Within PBEsol, InGa2PAs2 (I-4m2) is found to have an elastic stiffness coefficient c13 of 50.73 GPa, an elastic stiffness coefficient c33 of 104.8 GPa and an elastic stiffness coefficient c44 of 47.31 GPa.
A (110)-oriented film of indium(III) antimonide (thickness ≈ 9 Å) was studied in PBE, where its CBM depth below vacuum equals 3.87 eV.
Within r2SCAN, rhombohedral VCr2AlO6 (R3) (remark: not the ground state) is found to have a largest local spin magnetic moment μ_spin of 2.475 Bohr magnetons.
Within PBE, monoclinic HfSn3O8 (C2) is found to have an average distance from Sn to its 4 nearest neighbors of 1.963 Å.
A two-dimensional structure of rhombohedral ordered AlTe0.5Se0.5 (R3m) (thickness 1 layer) was studied in PBE+D3(BJ), where its mean nearest-neighbour distance equals 2.549 Å, its thickness between the outermost atoms equals 5.015 Å and its unit-cell parameter a equals 3.902 Å.
Within BLYP, hexagonal Ba3N (P63/mcm) is found to have a density of states N(E) averaged over approximately EF ± 0.4 eV of 0.661 states/eV per atom.
Within HSE06@PBE, a sheet of 4H-SnS2 (P63mc) (1 layer) is found to have an E_vac − E_VBM of 7.32 eV. When SnS2 (P-3m1) is measured, the ionisation energy is 6.44 eV (single crystal, 300 K, slight surface contamination, possible band bending, XPS).
orthorhombic MnFe3Co4B4 (Amm2) was studied in PET-OMat-S (machine-learned potential), where its ΔEf equals -0.28 eV per atom.
Within SCAN, orthorhombic InAl2P2As (Imm2) (remark: doubtful) is found to have an average electron effective mass of 0.34 m_0.
monoclinic ordered Ge0.25Si0.75C (Cm) was studied in PET-OMat-S (machine-learned potential), where its ΔEf equals 0.43 eV per atom.
Within PBE0@PBE, a two-dimensional structure of trigonal ordered In0.5Ga0.5Se (P-3m1) (2 monolayers) is found to have a calculated minimum direct energy gap of 2.388 eV.
a monoclinic niobium diarsenide(010) slab (C2/m) (6.8 Å thick) was studied in PBE, where its surface energy γ equals 1.51 J m⁻².
A neutral Al-on-In antisite (site 1 of 2) in monoclinic In2GaAlN4 (Cm) (32-atom simulation cell) was studied in HSE06@PBE, where its calculated largest spacing between adjacent energy levels near the Fermi level equals 1.871 eV and its calculated energy gap between occupied and unoccupied states equals 1.871 eV.
Within r2SCAN, monoclinic MgCdZn2Si2O8 (C2) (remark: doubtful: it includes the strain energy of another functional's geometry) is found to have an energy relative to the composition-weighted average of CdZnSiO4 and MgZnSiO4 in their I212121 forms of 14.44 meV per atom.
NaLiTaNbO6 (R3) was studied in LDA (remark: doubtful), where its average electron effective mass equals 2.10 m_0.
Within r2SCAN, Pb2Si3Ge5 (I-4m2) is found to have a density of states N(E) averaged over approximately EF ± 0.4 eV of 0.075 states/eV per atom.
Within PBE, an orthorhombic MnPBr(100) slab (Pca21) (11.7 Å thick) (remark: not the ground state) is found to have a surface energy γ of -0.37 J m⁻².
orthorhombic ordered In0.4Al0.6As (Imm2) was studied in PBEsol, where its density ρ equals 4.574 g/cm3, its mean nearest-neighbour distance equals 2.487 Å, its unit-cell parameter a equals 4.129 Å, its b equals 20.67 Å, its c-axis lattice parameter equals 5.830 Å and its average distance from In to its 4 nearest neighbors equals 2.614 Å.
A neutral As-on-W antisite in monoclinic TaWAs4 (Cm) (relative to the pure elements, supercell of 36 atoms) was studied in MACE-MPA-0 (machine-learned potential), where its E_f equals 2.02 eV.
Within r2SCAN, a tetragonal PbSn4Se5(100) slab (I4/mmm) (6.5 Å thick) (remark: doubtful: it includes the strain energy of another functional's geometry) is found to have a surface energy γ of 0.51 J m⁻².
trigonal ordered W0.5Mo0.5Al5 (P312) was studied in WC, where its density of states N(E) averaged over approximately EF ± 0.4 eV equals 0.197 states/eV per atom.
Within vdW-DF-C09, Ba substituting for Y in LaYO3 (R32) (1 in 6) is found to have a total magnetic moment per cell of 0.919 Bohr magnetons and a largest local spin magnetic moment μ_spin of 0.120 Bohr magnetons.
The (11-20) surface of MgZnNF (P-6m2) (3.5 Å film) was studied in PBEsol, where its mean nearest-neighbour distance equals 1.907 Å, its slab thickness d between the centres of the outermost atoms equals 2.151 Å and its shortest interatomic distance equals 1.856 Å.
Within PBE0@PBE, a tetragonal LaSi2NbO8(100) slab (I-4m2) (3.5 Å thick) is found to have a CBM depth below vacuum of 4.14 eV.